First-principles data

| compound | symmetry | functional | remark | E<sub>mix</sub> (ref. RhCo and RhNi, both P-6m2) [meV atom⁻¹] |
|---|---|---|---|---|
| Co<sub>2</sub>NiRh<sub>3</sub> | R32, rhombohedral | LDA (VWN) | doubtful: it includes the strain energy of another functional's geometry | -3.636 |